## AuRhTi₂ (space group P4/mmm)
r2SCAN meta-GGA results
sizes of spin moments (with spin-orbit coupling, Ti): 0.59 μB

## FeGeMnNb (space group F4̄3m)
r2SCAN meta-GGA results
interband ε2 (3 eV): 27
interband ε2 (5 eV): 12

## H₅LaNaRh (space group P4/nmm)
r2SCAN meta-GGA results
mean electron effective mass: 1.40 electron masses

## In₂SeTe₂ (space group Cc)
r2SCAN+rVV10 results
elastic constant (C11): 52.3 GPa
elastic constant (C12): 17.3 GPa
elastic constant (C13): 10.5 GPa
elastic constant (C22): 41.4 GPa
elastic constant (C23): 7.0 GPa
elastic constant (C33): 53.3 GPa

## Br₆MgRbV (space group C2)
r2SCAN+U+rVV10 results
theoretical least direct gap: 1.42 eV

## Co₃Sc₂Ti (space group Cmmm)
r2SCAN meta-GGA results
permittivity at 633 nm (ε1): 13
permittivity at 633 nm (ε2): 18

## CmCl3 (space group P63/m)
r2SCAN shifted to the HSE06 gap results
onset of direct absorption at 1 per μm: 5.62 eV
theoretical onset above band gap: 0.05 eV
onset of direct absorption at 10 per μm: 5.70 eV
direct absorption at 589 nm: 0.00 per μm
efficiency of an ideal solar cell 0.5 μm thick by direct absorption: 0.0 %

## Mg₈Ni₂Pd (space group C2/m)
r2SCAN meta-GGA results
states at the Fermi level per eV per atom of its element (Ni 3d): 0.48
states at the Fermi level per eV per atom of its element (Pd 4d): 0.13

## Cl₆CsMgMn (space group C2)
HSE06 hybrid DFT results
theoretical least direct gap: 1.92 eV

## Co₆NiTi₅ (space group Immm)
r2SCAN meta-GGA results
plasma frequency: 2.79 eV
rms Fermi velocity: 2.65 ×10⁵ m/s
resistivity times mean free path: 19.3 ×10⁻¹⁶ Ω m²
lowest plasma frequency: 2.50 eV
highest plasma frequency: 2.99 eV
resistivity times mean free path along best axis: 16.2 ×10⁻¹⁶ Ω m²

## YMgNi17 (space group R3m)
r2SCAN meta-GGA results
nearest neighbours (Ni–Ni): 2.33 Å
nearest neighbours (Mg–Ni): 2.85 Å
nearest neighbours (Y–Ni): 2.90 Å

## Mg2Co5GaB2 (space group P4/mbm)
r2SCAN meta-GGA results
electrons per atom (filled shells, B 2p): 2.8
band centre from the Fermi level (filled shells, B 2p): -4.24 eV

## NpP₅Y₄ (space group Immm)
r2SCAN meta-GGA results
net magnetic moment: 0.00 μB per atom

## LuSeCl (space group Pmmn)
r2SCAN+rVV10 results
volume: 27.0 Å³ per atom

## Au₃Ca₂ (space group P4/mbm)
r2SCAN meta-GGA results
nearest neighbours (Au–Au): 2.79 Å
nearest neighbours (Ca–Au): 2.91 Å

## NbFeCo (space group Imma)
r2SCAN meta-GGA results
mean Bader charge (Nb): 0.81 e
mean Bader charge (Fe): -0.24 e
mean Bader charge (Co): -0.58 e

## IrO₄Ru (space group Cmmm)
r2SCAN meta-GGA results
shear modulus: 108 GPa
Young's modulus: 287 GPa
Poisson ratio: 0.33
density: 9.39 g/cm³
hydrostatic bulk modulus: 279 GPa
universal anisotropy index: 3.2

## Al₃BaRh₂ (space group Cmcm)
r2SCAN meta-GGA results
elastic constant (C11): 134 GPa
elastic constant (C12): 83.9 GPa
elastic constant (C13): 43.0 GPa
elastic constant (C22): 144 GPa
elastic constant (C23): 72.9 GPa
elastic constant (C33): 228 GPa

## KO₆ScSe₂ (space group Pnma)
r2SCAN meta-GGA results
mean Bader basin volume (K): 19.1 Å³
mean Bader basin volume (Sc): 8.5 Å³
mean Bader basin volume (Se): 16.3 Å³
mean Bader basin volume (O): 15.4 Å³

## SrZrBi2 (space group R-3m)
r2SCAN+rVV10 results
states at the Fermi level per eV per atom of its element (Sr 4d): 0.14
states at the Fermi level per eV per atom of its element (Zr 4d): 0.40
states at the Fermi level per eV per atom of its element (Bi 6s): 0.002
states at the Fermi level per eV per atom of its element (Bi 6p): 0.13

## Al₁₀HfRu₂ (space group Cmcm)
r2SCAN meta-GGA results
states at the Fermi level per eV per atom of its element (Hf 5d): 0.62
states at the Fermi level per eV per atom of its element (Ru 4d): 0.19
states at the Fermi level per eV per atom of its element (Al 3p): 0.10

## C7H5NSSe (space group P21/c)
r2SCAN + spin-orbit coupling results
r2SCAN gap with the coupling: 2.63 eV

## Al₂DyNi (space group Cmcm)
r2SCAN meta-GGA results
resistivity times mean free path along worst axis: 25.9 ×10⁻¹⁶ Ω m²

## Pt4Si (space group I4/m)
r2SCAN meta-GGA results
permittivity at 633 nm (ε1): -7.9
permittivity at 633 nm (ε2): 17